Calculations on the reaction C-H* + MoO2Cl2 → C-MoO2Cl* + HCl (ligand exchange on a hydrogen-ended surface) on diamond(111), with one H on each top C atom (0.88 nm² cell) with transition-state theory on RPBE//r²SCAN+rVV10 (remark: not checked against measurements) yield a log10 r (r in s⁻¹ per free site), from the gas phase at 1 Torr and 100 °C of -51.8, a log10 r (r in s⁻¹ per free site), from the gas phase at 1 Torr and 200 °C of -40.5, a log10 r (r in s⁻¹ per free site), from the gas phase at 1 Torr and 300 °C of -33.1 and a log10 r (r in s⁻¹ per free site), from the gas phase at 1 Torr and 400 °C of -27.8.
Calculations on an In atom (bonded to 5 O; 3.76 Å from the defect) at an O vacancy holding two H (charge 0; as two H on metals; the missing O was bonded to 4 In; nearest metals In at 2.1 Å, In at 2.3 Å, In at 2.3 Å, In at 2.5 Å and Zn at 3.5 Å) in reduced-density amorphous InGaZnO4 (ρ = 5.53 g cm⁻³) with HSE06 on r²SCAN geometries (remark: such values missed their lab check, which had only other elements; a learned potential made the glass; the structure isn't a minimum in HSE06) yield a ¹¹⁵In nuclear quadrupole coupling constant (C_Q) of 172 MHz.
With r²SCAN-D4//ωB97X-D3(BJ), we obtain for gaseous SiFCl (name: chlorofluorosilylene) (remark: this method's mean absolute error is over its lab check's limit) a vertical ionization energy of 10.24 eV and an adiabatic electron affinity Eea of 0.94 eV.
Calculations on a Cl atom (in Cl2Ge; bonded to Ge, and to Si of the surface; one of 2 alike) of reacted GeCl4 (split into Cl2Ge (on Si) and 2 × Cl (on Si)) on clean Si(100)-p(2×2) with buckled dimers (coverage 0.85 per nm²) with HSE06 ΔSCF on r²SCAN+rVV10 geometries (remark: its lab check passed, but had no case like this; other products may be lower) yield a Cl 2p3/2 core-level binding energy (CLBE, from the surface's pre-adsorption vacuum level, aligned to one measured peak) of 204.49 eV.
With DFT-PBEsol, we obtain for Cl at the Σ9 symmetric tilt grain boundary with [1-10] tilt axis and (114) habit plane in fcc Ir (one solute atom per 1.25 nm²) (remark: only its sign in r2SCAN was checked against measurements; the parted cell's thin grains changed as it relaxed) a Rice-Wang ΔW_sep per solute, most favorable free-surface site on either side of the fracture (< 0 embrittling) of -4.47 eV.
Calculations on the gas-phase reaction GeCl4 + HF → GeFCl3 + HCl with transition-state theory on ωB97M-V//PBE0-D3(BJ) (remark: not checked against measurements; the barrier from the reactants' complex may be much higher) yield a log10(k′/s⁻¹), with k′ the pseudo-first-order rate constant at 100 Pa co-reactant and 200 °C of -9.2, a log10(k′/s⁻¹), with k′ the pseudo-first-order rate constant at 100 Pa co-reactant and 300 °C of -7.0 and a log10(k′/s⁻¹), with k′ the pseudo-first-order rate constant at 100 Pa co-reactant and 400 °C of -5.4.
Calculations on the transition state for the gas-phase ligand-exchange reaction MoOCl4 + Al(CH3)3 → MoO(CH3)Cl3 + Al(CH3)2Cl (singlet path, step 2 of 2) with ωB97X-D3(BJ) yield a magnitude of ν_imag of 109 cm-1 and a Hirshfeld charge of the first reactant fragment of 0.00 e.
Calculations on a freestanding 1.26-nm-diameter nanowire oriented along the [100] direction of tetragonal MoSi2 (moly disilicide) (I4/mmm) (30 atoms per repeat, as Mo10Si20) with PBEsol on rescaled r²SCAN geometries yield a g(EF), electronic density of states per atom at the Fermi level of 0.380 states/(eV atom).
With rev-vdW-DF2//r²SCAN+rVV10, we obtain for tricarbonyl(trimethylenemethane)ruthenium adsorbed on a full inhibitor layer of acetic acid (bound by AcOH + OH* → C2H3O2* + H2O; 0.7 per nm²) on methylated a-SiO2 representing SiOCH, with surface densities of 2.8 nm⁻² for Si-CH3 and 1.4 nm⁻² for OH (1.45 nm² cell) (remark: not checked against measurements; one patch of a glass that a learned potential made; the slab may have a lower form) an E_ads of the molecule (negative = bound) of -0.46 eV.
Calculations on the Σ3 (22-1)/(001)[1-10] asymmetric tilt grain boundary in fluorite NiSi2 with DFT (r2SCAN) (remark: not checked against measurements) yield a GBE of 0.653 J/m^2 and a V_exc per unit area of 0.25 Å.
Calculations on an In atom (bonded to 6 O; 3.91 Å from the defect) at an O vacancy holding one H (charge +1; as H on metal; the missing O was bonded to 1 In and 3 Zn; nearest metals Zn at 1.8 Å, In at 2.1 Å, Zn at 2.4 Å, Zn at 2.4 Å and In at 3.6 Å) in amorphous InGaZnO_x (In/Ga/Zn molar ratio 5/1/6) with DFT (r2SCAN) (remark: such values missed their lab check, which had only other elements; a learned potential made the glass) yield a ¹¹⁵In nuclear quadrupole coupling constant (C_Q) of 168 MHz and a ηQ of 0.87.
Calculations on an F atom (bonded to Hf; accepting an H bond from O; one of 3 alike) of intact adsorbed HfF4 on 4H-SiC(0001), with one OH on each top Si atom (coverage 1.02 per nm²) with HSE06 ΔSCF on r²SCAN+rVV10 geometries (remark: not checked against measurements; an idealized termination) yield a ΔEB(F 1s) relative to Hf-bonded F in HfF4 gas of -3.47 eV.
With optB88-vdW//PBE0-D3(BJ), we obtain for the gas-phase reaction SiHBr3 → SiHBr2 + Br (remark: not checked against measurements) a ΔH_298K of reaction of 356.8 kJ/mol.
Calculations on the reaction Si-Si + H2O → Si-OH + H-Si of one molecule with one Si-Si bond in hydrogenated amorphous silicon carbide (SiC:H) with 42% H (modelled as Si40C44H60) (at one 2.4 Å bond picked for a low transition state, with the attacked Si bonded to 3 C and 1 Si, and the leaving Si to 3 C and 1 Si at angles of 96°, 101° and 118° to the bond) with r²SCAN+rVV10 (remark: this method missed its lab check on reaction energies; the glass is a bond-switching model) yield a ΔrG at 25 °C and gas partial pressures of 1 bar each of 0.15 eV, a ΔrG at 400 °C and gas partial pressures of 1 bar each of 0.78 eV and a ΔrG at 900 °C and gas partial pressures of 1 bar each of 1.59 eV.
With LAK + Boltzmann transport with a constant relaxation time, we obtain for CsCl-type CaHg (Pm-3m) (r2SCAN structure) (remark: the same calculation in r2SCAN missed its lab check on Hall coefficients for a constant mean free path; the mean Hall coefficient's sign depends on the scattering that is assumed) a low-field Hall coefficient R0 at T = 295 K of -0.142 ×10⁻¹⁰ m³/C.
Calculations on HCl adsorbed on Si-terminated CoSi2(111) with rev-vdW-DF2 yield a Cl–H bond length in the adsorbate of 1.31 Å.